Simulation summary

1. amorphous In-Ga-Zn oxide (In:Ga:Zn = 4:2:3), hydroxyl's H at interstitial H (charge -1; with two electrons trapped on metals): r²SCAN (remark: such values missed their lab check, which had only other elements; a learned potential made the glass; most sites may ionize in a larger cell; some sites include a lasting rearrangement of the glass; most sites are probably less stable than at charge +1) ²H C_Q magnitude (mean of 24 sites) 0.231 MHz, unsigned quadrupolar coupling C_Q of the ²H nucleus, lowest value among 24 sites 0.117 MHz, max abs(C_Q) for ²H over 24 sites 0.290 MHz, site-to-site variation in the absolute ²H quadrupole coupling constant C_Q (1σ, 24 sites) 0.049 MHz
2. CH3-terminated Si(111), one impact of a neutral 25 eV Ar atom, incident along the normal, on a line that passes 1.03 Å from H 2.3 Å above the top and 1.30 Å from H 2.3 Å above the top, slab at 0 K, at the moment of the greatest force on the projectile: RPBE on r2SCAN geometries (remark: not checked against measurements; one trajectory, not a mean) P.E. w.r.t. the resting slab and a non-interacting projectile 16.63 eV
3. MoSi2 (space group I4/mmm), cleavage through a sheet of Mn on Mo sites in the (001) plane, C11b structure, 2.44 Mn per nm² or 1 per 4 primitive cells of the plane, neutral cell, cut between atomic planes 1.33 Å apart, with Si outermost on both sides: r²SCAN maximum local magnetic moment at a rigid opening of 0.25 Å 1.35 μ_B, maximum local magnetic moment at a rigid opening of 0.45 Å 1.51 μ_B, maximum local magnetic moment at a rigid opening of 0.55 Å 1.61 μ_B, maximum local magnetic moment at a rigid opening of 0.65 Å 1.70 μ_B, maximum local magnetic moment at a rigid opening of 0.9 Å 1.86 μ_B, maximum local magnetic moment at a rigid opening of 1.4 Å 2.52 μ_B
4. a-InZnO (In:Zn = 1:2), In atom (bonded to 5 O at 2.10 to 2.24 Å), quenched structure 6, no defects: r2SCAN with semicore states (remark: such values missed their lab check, which had only other elements; a learned potential made the glass) indium-115 quadrupolar coupling C_Q 187 MHz
5. a shorted capacitor of polar (Pca21) Hf0.5Zr0.5O2 (001) between Ti-ended TiN(111) electrodes, 8 cation planes thick, ordered alloy, rock-salt TiN strained to fit the film, abrupt single-domain model, polarization counted from cubic fluorite, with 1/2 H added for each outermost cation at its top interface, polarized away from the top interface: RPBE on r2SCAN+rVV10 geometries (remark: not checked against measurements; the film became distorted at an interface) out-of-plane electric field E_z inside the film (negative if antiparallel to P) -3.1 MV/cm
6. corundum (aluminum oxide), substitutional Zr on the Al site adjacent to substitutional N on the O site, charge +1, spin 1/2, about C1 symmetry, nucleus: Al with 5 O at 1.81 to 2.03 Å and 1 N at 1.93 Å, 1.93 Å from the atom with the most spin: r2SCAN on HSE06 geometries (remark: the sign means little, as η is near 1) aluminum-27 nuclear quadrupole coupling eQV_zz/h 4.18 MHz
7. an N vacancy near the interface of Al2O3 on Al0.25Ga0.75N(0001), 0.9 Å into the Al0.25Ga0.75N from interface 2, the N face, (000-1), of Al0.25Ga0.75N against Al2O3, at a site bonded to 1 Al + 3 Ga: HSE (remark: one site in one model) total spin magnetic moment (q = +1) 0.00 μ_B, shortest Ga···Ga separation across the vacancy, charge state +1 3.03 Å
8. a-InGaO (In:Ga = 3:1), In atom (bonded to 5 O; 3.57 Å from the defect) at interstitial H (charge -1; as a hydroxyl; nearest metals Ga at 2.4 Å, In at 2.6 Å, In at 2.7 Å, In at 2.8 Å and In at 2.9 Å): r²SCAN (remark: such values missed their lab check, which had only other elements; a learned potential made the glass; metals trap two of the electrons, and in HSE06 such forms are almost never as stable as charge +1; includes a lasting rearrangement of the glass) indium-115 quadrupolar coupling C_Q 315 MHz, EFG tensor asymmetry 0.61
9. SiOCN glass (H atomic fraction 11%, model stoichiometry Si40O40N18C10H14), reaction Si-C + CH3OH → Si-OCH3 + H-C of one molecule with one Si-C bond, pristine host without the molecule, one typical scissile bond (1.84 Å), target Si bearing 1 O and 3 C, leaving-group C attached to 2 H and 2 Si at 105°, 109° and 114° to the scissile bond: r2SCAN+rVV10 (remark: the glass is a bond-switching model) partial charge of the attacked silicon from Bader analysis 2.88 e, Bader charge on the leaving C atom -1.48 e
10. the aqueous oxidation of the Si-Si bond of SiH(OSiH3)2-SiH3 (a cluster model of silicon's native oxide) by H2O2 with HCl, 3 further explicit waters, etchant at 1 mol/L, its parts already together, one-step oxidation: ωB97M-V/SMD//B3LYP-D4 (remark: this method missed its lab check) free energy of the pre-reaction complex with respect to the isolated reactants at 25 °C 39.5 kJ mol⁻¹, Gibbs energy of the transition state relative to the separated reactants (2 Si-O bonds form, Si-Si breaks, O-O breaks and 3 H transfers, 25 °C) 117.2 kJ mol⁻¹, relative free energy of the product complex (PC) at 25 °C, with the sum of the isolated reactants set to zero -524.5 kJ mol⁻¹
11. a-InGaO (In:Ga = 1:2), O atom (bonded to 1 In and 2 Ga at 1.85 to 2.11 Å) (the lower in coupling of 2 such), quenched structure 5, no defects: LAK on r2SCAN geometries (remark: such values missed their lab check; a learned potential made the glass) C_Q(¹⁷O) 5.11 MHz
12. S-modified Cu(111) (6.1 S nm⁻² added to the bare surface), recoil ejection of S from the surface, S knocked outward at 0° to the surface normal, no atom higher, 3 S-Cu bonds to the substrate, 0.66 nm² supercell at 0 K: r2SCAN+rVV10 on r2SCAN geometries (remark: the same calculation in r2SCAN missed its lab check on differences between elements' cohesive energies) energy to remove a neutral S atom to infinity without relaxation 4.54 eV
13. AlOF (amorphous), ligand transfer F* + SiHCl(CH3)2 → Cl* + SiHF(CH3)2, which hands Cl to a top Al atom (originally bonded to 4 F and 2 O), surface area of 1.39 nm² per cell: ωB97M-V//r2SCAN+rVV10 (remark: r2SCAN+rVV10 missed its lab check on barriers; a more strongly bound state lies off this path; one site of one small amorphous model; the starting site has a lower form) effective barrier including desorption, defined as the largest rise from any state to a later state 1.15 eV
14. the reaction Ru(C6H6)(chd)* → Ru(C6H6)* + chd* on Al/Ru-terminated RuAl(110), chd: 1,3-cyclohexadiene: harmonic transition-state theory on RPBE//rev-vdW-DF2 (remark: the path may rise further; only an estimate, as no saddle converged; the reactant is unbound in this method, so this means little) decadic logarithm of the forward rate coefficient in s⁻¹ at 200 °C -6.0, decadic logarithm of the forward rate coefficient in s⁻¹ at 300 °C -2.8, decadic logarithm of the forward rate coefficient in s⁻¹ at 400 °C -0.5
15. single Ti adatom at a close-packed step on the W(110) surface: transition-state theory on PBEsol with r2SCAN+rVV10's prefactor (remark: the same calculation in r2SCAN+rVV10 missed its lab check on barriers) hopping rate per path for step descent at 25 °C 1e-14 s⁻¹, hopping rate per path for step descent at 100 °C 2.3e-09 s⁻¹, hopping rate per path for step descent at 250 °C 0.0028 s⁻¹, hopping rate per path for step descent at 400 °C 6.9 s⁻¹
16. ruthenium metal (space group Fm-3m, cubic), stretched equally in all directions within (100), thickness unconstrained: r²SCAN (remark: run without spin, though a magnetic state lies lower at the highest stress; past the first instability in r2SCAN) separation r(Ru–Ru) of the neighboring atoms pulled apart most when biaxially strained by 13% 3.024 Å, separation r(Ru–Ru) of the neighboring atoms pulled apart most when biaxially strained by 14% 3.051 Å
17. 4H-silicon carbide (space group P63mc, hexagonal), Ru at an interstitial site, 4H polytype, charge -1, spin 1/2, about C1 symmetry, nucleus: C with 4 Si at 1.80 to 2.02 Å and 1 Ru at 2.17 Å, 2.17 Å from the atom with the most spin: HSE isotropic ¹³C hyperfine coupling constant 2.33 MHz, b(¹³C) (where A∥ = a + 2b) 4.01 MHz, site spin magnetisation (Voronoi-cell integration) 0.041 electrons, s-orbital spin population in the atom's PAW sphere 0.001 electrons, spin-up minus spin-down p occupation in the atom's PAW sphere 0.019 electrons
18. reaction Ni(tmeda)Cl2* + Al(CH3)3* → Ni(tmeda)Cl* + Al(CH3)3Cl* on Ni(111), tmeda: tetramethylethylenediamine: harmonic transition-state theory on RPBE//rev-vdW-DF2 (remark: the path may rise further; only an estimate, as no saddle converged) log10 of the forward reaction rate per site in s⁻¹ at unit coverages and 200 °C 12.1, log10 of the forward reaction rate per site in s⁻¹ at unit coverages and 300 °C 12.2, log10 of the forward reaction rate per site in s⁻¹ at unit coverages and 400 °C 12.3
19. hydroxylated (0001) surface of hexagonal La2O3 with 10.0 OH groups per nm², Cl atom (bonded to Mo, and to La of the surface; accepting 2 H bonds from O) of intact adsorbed MoO2Cl2, coverage = 0.83/nm2: r2SCAN+rVV10 (remark: one of several forms of this termination; the surface is metastable, as it has a lower form; partly dissociated, with a bond stretched by over 18%; a bond of the surface opens) bonded Cl–Mo distance 2.68 Å, Cl–La(surf) bond length 3.11 Å, shortest HB length r_HB (H to acceptor, accepted from O–H) 2.18 Å, vertical distance above the highest heavy atom of the adsorbate-free surface 1.3 Å
20. rutile GeO2 (P42/mnm) with Cl on 2.08% of the O sites (1.5×10²¹ cm⁻³), periodic array of neutral dopants, at the undoped r2SCAN lattice, no spin-orbit coupling: TASK on r2SCAN geometries (remark: the same calculation in HSE06 missed its lab check) E_F relative to the VB edge 4.528 eV, blue shift of the absorption edge 1.385 eV, electron optical effective mass 0.503 mₑ, unscreened free-carrier plasma energy 2.02 eV
21. GeAsSe (space group Pnna, orthorhombic), Cl at an interstitial site: r2SCAN+rVV10 with HSE06 band edges (remark: a lower state may be missing; a charge may not be stable) trap level E_t − E_v (+1/0) 1.28 eV, trap depth E_c − E_t (+1/0) 0.99 eV, trap level E_t − E_v (0/-1) 1.32 eV, trap depth E_c − E_t (0/-1) 0.94 eV
22. a-InGaO (In:Ga = 2:1), O atom (bonded to 1 In and 2 Ga; 2.85 Å from the defect) at an O vacancy (charge 0; the missing O was bonded to 3 In and 1 Ga; nearest metals In at 2.0 Å, In at 2.1 Å, In at 2.1 Å, Ga at 2.3 Å and Ga at 4.0 Å): HSE06 on r2SCAN geometries (remark: such values missed their lab check; a learned potential made the glass; it may ionize in a larger cell) C_Q(¹⁷O) 5.00 MHz
23. β-Si3N4(0001) with 6.0 NH2/nm² and 6.0 NH/nm², band of the rock of NH2 bonded to Si (mixed with the wag of NH2 bonded to Hf and Si; the highest in wavenumber of 3 such; one mode per cell) at the reacting site after the step N-HfCl(NH2)2* + NH3 → N-Hf(NH2)3* + HCl (earlier: HfCl4 binds at N-H and loses Cl as HCl, then NH3 replaces the grafted group's Cl with NH2, releasing HCl (twice)), in-plane cell area of 1.5 nm²: r2SCAN+rVV10 (remark: not checked against measurements; the product may have lower forms) absolute IR intensity A per cell (E-field perpendicular to the surface) 12 km/mol
24. Ni2Si (space group Pnma), interstitial Ge: r²SCAN (remark: not checked against measurements; it pushes an atom of Si off its site) Ge defect formation energy (reference: elemental bulk Ge) 4.29 eV
25. diffusion of the interstitial O along the Σ3 (112)[1-10] symmetric tilt grain boundary in fluorite CoSi2: GGA-PBEsol (remark: not checked against measurements) [1-10] migration barrier 0.73 eV, [11-1] migration barrier 2.00 eV, migration barrier along the easiest direction, referenced to bulk -0.16 eV, migration barrier in the easiest direction minus the bulk's, plus the segregation energy -1.63 eV
26. zinc-blende gallium(III) arsenide (space group F-43m, cubic), substitutional S on the As site adjacent to a Ga-on-As antisite defect, charge +1, spin 1, about Cs symmetry, nucleus: As with 4 Ga at 2.45 to 2.47 Å, 4.01 Å from the atom with the most spin, mean of 2 alike: r2SCAN on HSE06 geometries (remark: the ground state is unsure) quadrupole coupling constant e²qQ/h of ⁷⁵As 16.7 MHz, site spin magnetisation (Voronoi-cell integration) 0.063 electrons
27. single C atom inserted into amorphous W36Si14N50, averaged over the simulated samples, no tunneling contribution: r2SCAN + harmonic transition-state theory (remark: not checked against measurements; a cell of the glass isn't fully settled; the settled glass's own saddles weren't calculated, which makes the barrier unsure; a most stable site has a host atom moved to another place, and a lower one may have been missed; the glass itself settled at a site, which makes this unsure; the glass itself settled at a saddle, which makes this unsure; leaves out a cell with no converged saddle; for H in metallic glasses such barriers are mostly above the measured ones; a learned potential made the glass; may be off by several orders of magnitude) log10 diff. coeff. (m²/s) at 25 °C -67.3, log10 diff. coeff. (m²/s) at 100 °C -55.1, log10 diff. coeff. (m²/s) at 400 °C -33.5
28. amorphous SiO2 with 4.1 OH groups/nm², C atom (bonded to 3 H and N; one of 4 alike) of intact adsorbed Hf(NEtMe)4, coverage = 0.69/nm2: PBEsol ΔSCF on r2SCAN+rVV10 geometries (remark: not checked against measurements; one small patch, and a learned potential made the glass; the surface is metastable, as it has a lower form; at best metastable, as a reacted form is lower) C 1s binding-energy shift relative to gas-phase Hf(NEtMe)4 (C bonded to 3 H and N), averaged over 4 atoms of this kind 0.05 eV
29. bare Pt(111), surface Pt atom (bonded to H and 9 Pt; level with the adsorbate-free surface's top heavy atom; one of 5 alike) beside reacted SiH4 (split into SiH (on Pt) and 3 × H (on Pt)), coverage 0.94 per nm²: r2SCAN ΔSCF on r2SCAN+rVV10 geometries (remark: its lab check passed, but had no case like this; other products may be lower) Pt 4f7/2 core-level binding energy relative to E_F (calibrated against one experimental peak) 70.93 eV, XPS chemical shift of Pt 4f7/2 from the substrate component -0.13 eV, Pt 4f7/2 initial-state shift vs. the substrate line -0.33 eV, relaxation contribution to the Pt 4f7/2 chemical shift with respect to the substrate peak 0.20 eV
30. O-vacancy defect with NH added, near the a-Al2O3/a-SiO2 heterointerface, a-Al2O3 side of interface 1, d = 1.2 Å: HSE (remark: one site in one model; not checked against measurements) binding energy of NH at the defect relative to a free NH radical (positive if bound), same charge 0 before and after 6.73 eV, binding energy with respect to the gas-phase NH radical (positive when bound) for E_F at the conduction band edge of amorphous Al2O3 6.73 eV
31. gas-phase dissociation IrCp(CO) → IrCp + CO: CCSD(T)//ωB97X-D3(BJ) (remark: not checked against measurements; a ground state's spin is unsure) bond cleavage energy at 0 K 2.86 eV
32. HZO (space group Pc, monoclinic), substitutional Pt on the Hf site, polar orthorhombic phase, Hf and Zr in alternate (001) planes, charge -3, spin 1/2, about C1 symmetry, nucleus: Zr with 7 O at 2.02 to 2.33 Å and 1 Pt at 2.77 Å, 2.77 Å from the atom with the most spin: HSE (remark: hardly checked against measurements for such a metal; this charge is never the stable one; the isotropic part is numerically unsure by about 3 MHz; the isotropic part lacks core polarization) zirconium-91 principal hyperfine coupling (smallest in magnitude) 0.70 MHz, intermediate-magnitude principal value of the ⁹¹Zr hyperfine tensor 3.50 MHz, A(⁹¹Zr) principal value (largest in magnitude) 4.23 MHz